DFT results

[MACE-MPA-0 (machine-learned potential)] B5N4P (I-4m2) (remark: doubtful: it relaxed to a cell whose proportions differ from the given one's by over 8%): modulus of rigidity (Hill average) = 208.7 GPa, polycrystalline Young's modulus (Hill) = 515.4 GPa, C11 = 588.8 GPa, C12 = 128.2 GPa, C13 = 222.3 GPa, C33 = 602.4 GPa
[HSE12] RbTlAg2Te2 (Pmma), 50% unlike-species pairs, P2/m ordering (remark: doubtful: it includes the strain energy of another functional's geometry): total energy with respect to the P-3m1 configuration with 25% unlike-atom pairs = 10.55 meV per atom
[r²SCAN] V3C (Cmcm): atomic volume = 10.8 Å³ per atom
[HISS] UFe4Si4 (I4/m), +2.4% biaxial strain in the (001) plane (remark: not the ground state): calculated band-gap energy = 0.00 eV
[GGA-PBEsol] LaCr4Se8 (R-3m), AFM, alternating (10-10) planes: mean density of states in a window of roughly ±0.4 eV centred on E_F = 0.420 states/eV per atom, largest single-site spin moment (m_max) = 2.672 Bohr magnetons, energy difference ΔE relative to the ferromagnetically initialised solution = 8.25 meV per Cr atom
[r²SCAN] Cd2AlO4 (I4/mmm): calculated density = 6.685 g/cc, nearest-neighbor distance averaged over all atoms = 1.960 Å, unit-cell parameter a = 3.659 Å, lattice parameter c = 11.72 Å, mean distance d_avg of the 9 nearest atoms from the Cd site = 2.518 Å
[HISS] NbV3Mo2Si2 (Pmm2): mean density of states in a window of roughly ±0.2 eV centred on E_F = 0.293 states/eV per atom
[r²SCAN+rVV10] Sn2WMoTe8 (P3m1): atomic volume = 28.5 Å³ per atom
[TASK] ZnSnCl6 (R-3), +3% biaxial strain in (0001), no Poisson relaxation: calculated band-gap energy = 2.90 eV
[WC] α-cristobalite germanium(IV) oxide (P41212): average electron effective mass = 0.46 m0
[GGA-PBEsol] Ir4AuSn5 (P4/mmm), fixed Co4AuSn5 cell (remark: doubtful): mean density of states in a window of roughly ±0.2 eV centred on E_F = 0.647 states/eV per atom
[GGA-PBEsol] H4Hg2N2BrCl (Pmm2), -2.4% (001) biaxial strain: average electron effective mass = 0.56 m0